First-principles data

According to RPBE//r2SCAN+rVV10, the reaction O-SiMe3* + O3 → O-SiMe2(OOOMe)* (oxidant's insertion; following O-H* + SiMe3(NMe2) → O-SiMe3* + HNMe2; the grafted Si is bonded to one O of the surface) on α-cristobalite SiO2(101) with 4.9 single silanols per nm² (1.63 nm² cell) (remark: not checked against measurements; one determinant describes ozone poorly) has a barrier height referenced to the adsorbed state of 1.24 eV, an ETS relative to separated reactants of 1.36 eV, a reverse barrier of 3.51 eV and an overall energy barrier (largest rise from any state to a later one) of 1.36 eV.
According to r2SCAN+rVV10, the reaction GeH3(g) + H* → GeH4(g) (abstraction by a radical) at a surface Si atom on Si(110) surface covered with adsorbed hydrogen (slab model with a 1.25 nm² lateral cell) (remark: this method missed its lab check on barriers; no saddle was found) has an activation energy from the start of the reaction path of 0.00 eV and an overall energy barrier including desorption (largest rise from any state to a later one) of 0.15 eV.